DFT results

| formula | space group | system | theory | remark | result | measured |
|---|---|---|---|---|---|---|
| Fr2MnCl4 | I4/mmm | S substituting for Cl (next to 1 Mn), 1 in 16 | hybrid DFT (HSE06) | - | a-axis lattice constant 5.218 Å; cell length c 17.27 Å; avg. dopant–NN distance 2.271 Å; change in cell volume per atom -0.547 % | - |
| geikielite (MgTiO₃) | #148 | Cu-on-Ti substitution (CuTi), 25% Cu | hybrid DFT (HSE06) | doubtful: the cells may be in different spin or electronic states, so their differences needn't come from the stated change | calculated maximum gap around the Fermi energy 2.352 eV; calculated HOMO-LUMO energy gap ΔE_HL 0.000 eV; largest atomic spin magnetic moment 0.738 μB | undoped MgTiO3 (R-3): band gap = 3.7 eV (298 K) |
| YZr₅In₆ | #71 | (001)-oriented surface, 6.7 Å film | DFT-PBEsol | - | N(E) within ~0.2 eV of E_F 1.304 states/eV per atom | - |
| vacancy-ordered double perovskite Cs₂TeBr₆ | - | Se-on-Br substitution (SeBr), 1 in 24 | DFT (r2SCAN) | - | a-axis lattice constant 11.05 Å; avg. dopant–NN distance 2.432 Å; change in cell volume per atom -0.586 % | - |
| Sr₄ZnIn | - | (110) thin film, about 8 Å thick, with Al for the outermost In | HSE12+SOC | - | calculated bandgap energy 0.00 eV | - |
| HfSeHBr | #160 | 2D sheet, 3 layers | HISS+SOC | doubtful | E_vac − E_CBM 6.38 eV | - |
| ZnSnPBi | #9 | - | DFT-PBEsol | - | mean bond length at the Bi site for 4-fold coordination 2.810 Å | - |
| Cd₂Hg₃S₃Se₂ | #44 | (010)-oriented surface, 8.5 Å film | hybrid DFT (HSE06) | - | E_vac − E_CBM 4.42 eV | - |
| BaLaNO | #29 | neutral La-site vacancy (VLa), 32-atom cell | hybrid DFT (HSE06) | - | calculated maximum gap around the Fermi energy 1.086 eV; calculated HOMO-LUMO energy gap ΔE_HL 1.086 eV; total spin moment per cell 3 μB; largest atomic spin magnetic moment 0.783 μB | - |
| HfSbTe₄ | #12 | 2D sheet, 1 layer | rVV10 | - | formation energy from the elements -0.24 eV/atom | - |
| MgCd₂S₂Te | #156 | neutral Te-site vacancy (VTe), 24-atom cell, from the pure elements | hybrid DFT (HSE06) | doubtful: it includes the strain energy of another functional's geometry | ΔE_f 2.10 eV | - |
| Ta2NbAsP2 | Amm2 | (010) surface, 10.0 Å film | vdW-DF | - | work function φ 4.27 eV | - |
| Li4Hf3TiRh4Pb4 | P-43m | - | DFT-PBEsol | - | onset energy of strong light absorption (abs. coeff. 10/μm) 1.562 eV; reflectance at 589 nm 57.03 %; index of refraction at 589 nm 5.449; extinction coefficient at 589 nm 3.023; index of refraction at 193 nm 1.049; extinction coefficient at 193 nm 2.275 | - |
| BaSr₃Au₄Sn₄ | #12 | - | DFT-PBEsol | - | mean bond length at the Ba site for 12-fold coordination 3.617 Å; mean bond length at the Sr site for 12-fold coordination 3.425 Å | - |
| MgMn2F6 | R-3 | (0001) surface, 20.3 Å film | DFT (r2SCAN) | doubtful: the cell's symmetry or starting geometry may have kept it from a lower structure | surface energy 0.44 J m-2 | - |
| fcc Zr | - | neutral interstitial Zr (Zrᵢ), 27-atom cell | DFT (LDA) | - | N(E) within ~0.4 eV of E_F 1.404 states/eV per atom | - |
| ZrMn₆AlSn₅ | #187 | - | DFT (LDA) | - | N(E) within ~0.4 eV of E_F 0.617 states/eV per atom; spin polarization around the Fermi energy -2.05 %; largest atomic spin magnetic moment 2.426 μB | - |
| Mn₃FeSi₄ | #146 | neutral Fe-on-Si antisite defect (FeSi) (next to 1 Fe, 6 Mn and 6 Si), 32-atom cell | HISS | - | N(E) within ~0.4 eV of E_F 0.284 states/eV per atom; spin polarization around the Fermi energy -26.72 %; total spin moment per cell 42.89 μB; largest atomic spin magnetic moment 3.228 μB | - |
| Ti6Cu4In5Pb | Amm2 | - | DFT-PBEsol | - | formation energy from the elements -0.15 eV/atom | - |
| NiCu₃ | #139 | (100)-oriented surface, 7.1 Å film | hybrid DFT (HSE06) | - | work function φ 4.48 eV | - |
| Y₄SiPSe₂ | #10 | - | revTPSS | - | calculated bandgap energy 0.00 eV | - |
| Pb₃S₂Te | #2 | Br-on-Te substitution (BrTe), 1 in 4 | PET-MAD-S 1.6 (machine-learned potential) | - | substitution energy -0.57 eV | - |
| PtNi₂ | #12 | (100)-oriented surface, 3.9 Å film | DFT (r2SCAN) | - | nearest-neighbor distance averaged over all atoms 2.471 Å; vertical distance between the film's topmost and bottommost nuclei 2.461 Å; smallest interatomic separation 2.430 Å | - |
| Sr₃Au₄Al₂ | #12 | - | DFT-PBEsol | - | compression modulus 56 GPa | - |
| SiO₂ | #58 | N-on-O substitution (NO) (site 1 of 3), 6.25% N | optB88-vdW | - | total spin moment per cell 1 μB; largest atomic spin magnetic moment 0.827 μB | - |
| NiAl2Ru2 | P4/m | - | MS-PBEl | - | average volume per atom 12.8 Å³/atom | - |
| Pb5SnS6 | C2/m | (010) surface, 12.5 Å film | hybrid DFT (HSE06) | - | calculated bandgap energy 1.47 eV | - |
| YFeC | P42/mmc | - | hybrid DFT (HSE06) | - | N(E) within ~0.4 eV of E_F 0.319 states/eV per atom; spin polarization around the Fermi energy -11.26 %; largest atomic spin magnetic moment 2.522 μB | - |
| Ag2Cu7 | I4/mmm | (110) surface, 3.9 Å film | DFT-PBEsol | - | surface energy 1.56 J m-2 | - |
| Ti₆Ga₂O | #225 | (111)-oriented surface, 18.5 Å film | hybrid DFT (HSE06) | doubtful: it includes the strain energy of another functional's geometry | surface energy 2.55 J m-2 | - |
| Ca₃Ag₆Sn₄Si₂ | #12 | - | DFT (r2SCAN) | - | N(E) within ~0.4 eV of E_F 0.320 states/eV per atom; ΔE_mix vs. I4/mmm CaAg₂Si₂ and I4/mmm CaAg₂Sn₂ 17.61 meV atom⁻¹ | - |
| Ti₂IrSi₂ | #12 | - | DFT-PBEsol | - | lowest zone-centre optic mode frequency (negative when imaginary) 110.4 1/cm | - |